Calculations on ordered Ge2Sn0.5Si0.5N4 [R3m] (+1% biaxial strain parallel to (0001), zero out-of-plane strain) with DFT (PBEsol) yield a direction-averaged hole mass m_h (harmonic mean) of 0.730 m0, an E(ε) − E(0) of 3.538 meV/atom and a mean in-plane stress (negative in compression) of 5.739 GPa.
With DFT (PBEsol), we obtain for thortveitite-type cadmium pyrovanadate (-1.2% biaxial strain parallel to (001)) a direction-averaged hole mass m_h (harmonic mean) of 2.001 m0, an E(ε) − E(0) of 1.146 meV/atom and a mean in-plane stress (negative in compression) of -0.953 GPa.
With MS2, we obtain for SnZr2Ba3O9 [Cmmm] (under 10 GPa pressure) (remark: doubtful) a direction-averaged hole mass m_h (harmonic mean) of 1.157 m0.
With GLLB-SC, we obtain for Mo4SeTe7 [Pm] a direction-averaged hole mass m_h (harmonic mean) of 1.902 m0.
With DFT (LDA), we obtain for SnZrPb2O6 [P4mm] a direction-averaged hole mass m_h (harmonic mean) of 0.645 m0 and a relative energy vs. the Pmm2 polymorph of -6.38 meV/atom.
With DFT (PBEsol), we obtain for YAlO3 (yttrium orthoaluminate) [Imma] (+2% biaxial strain parallel to (001)) (remark: doubtful) a direction-averaged hole mass m_h (harmonic mean) of 1.836 m0.
With mBJ, we obtain for TiAlPbLaO6 [P4_2/mmc] (-3% biaxial strain parallel to (001)) (remark: doubtful) a direction-averaged hole mass m_h (harmonic mean) of 0.762 m0.
With revPBE, we obtain for ordered W0.5Mo0.5O3 [P4cc] (+1% biaxial strain parallel to (110)) a direction-averaged hole mass m_h (harmonic mean) of 3.048 m0.
Calculations on ordered Na0.5Li0.5O [P6_3/mmc] with DFT (r2SCAN) (remark: doubtful) yield a direction-averaged hole mass m_h (harmonic mean) of 2.329 m0.
With DFT (r2SCAN), we obtain for CSiO4 [F-43m] (remark: doubtful) a direction-averaged hole mass m_h (harmonic mean) of 1.434 m0.
With DFT (r2SCAN), we obtain for Y2InGaO6 [P-6m2] (on the lattice of Sc2InGaO6) (remark: doubtful) a direction-averaged hole mass m_h (harmonic mean) of 1.309 m0.
Calculations on SnGe3HfSiN8 [Pm] with DFT (LDA) (remark: doubtful: the differences between the cells may be largely numerical noise or rounding) yield a direction-averaged hole mass m_h (harmonic mean) of 1.571 m0.
With revPBE+D3(BJ), we obtain for ordered In0.2Ga0.2Al0.6P [Imm2] (keeping the InGaAl3As5 lattice) a direction-averaged hole mass m_h (harmonic mean) of 0.265 m0.
Calculations on ordered TlAlS0.5Se1.5 [P3m1] (uniaxial strain ∥ [1-100]: -2.4%, transverse dimensions constant) with PBEsol+D3 yield a direction-averaged hole mass m_h (harmonic mean) of 0.375 m0.
With PBE+D3(BJ), we obtain for 3R-gallium(II) selenide a direction-averaged hole mass m_h (harmonic mean) of 0.205 m0. Experimentally, GaSe (phase not stated) has a hole mass of 0.5 m_e (density-of-states, approximate value, p-type, Hall constant).
With DFT (PBEsol), we obtain for SrHfSe3 (strontium hafnium selenide) [P4mm] (remark: doubtful: the gap is so narrow that the bands may be inverted) a direction-averaged hole mass m_h (harmonic mean) of 0.610 m0.
Calculations on ordered WSe1.5S0.5 [Cm] (-3% biaxial strain parallel to (100)) with r2SCAN+rVV10 yield a direction-averaged hole mass m_h (harmonic mean) of 1.025 m0, an E(ε) − E(0) of 30.58 meV/atom and a mean in-plane stress (negative in compression) of -8.447 GPa.
Calculations on ordered Cd0.5Zn0.5ClBr [Cm] (+3% biaxial strain parallel to (100)) with DFT (LDA) yield a direction-averaged hole mass m_h (harmonic mean) of 1.429 m0.
Calculations on B-tantala (shear strain of +4.5% between the [001] and [010] directions) with DFT (r2SCAN) yield a direction-averaged hole mass m_h (harmonic mean) of 4.125 m0, an E(ε) − E(0) of 10.67 meV/atom and a τ_shear of 6.249 GPa.
With revPBE, we obtain for GaNaK2P2 [Ibam] (+1.5% [010] uniaxial strain) (remark: doubtful) a direction-averaged hole mass m_h (harmonic mean) of 0.586 m0.
With DFT (LDA), we obtain for SnCaCl4 [P4/nmm] (under 1 GPa pressure) a direction-averaged hole mass m_h (harmonic mean) of 1.290 m0.
With GLLB-SC, we obtain for InGa3O6 [Cm] (-3% uniaxial strain along [100]) a direction-averaged hole mass m_h (harmonic mean) of 3.553 m0.
Calculations on ordered Na0.5Li0.5H [P4/mmm] (+2% biaxial strain parallel to (001)) with DFT (PBEsol) yield a direction-averaged hole mass m_h (harmonic mean) of 0.681 m0, an E(ε) − E(0) of 1.223 meV/atom and a mean in-plane stress (negative in compression) of 1.297 GPa.
Calculations on Ti2ScKO6 [I-42m] with DFT (PBEsol) yield a direction-averaged hole mass m_h (harmonic mean) of 1.047 m0.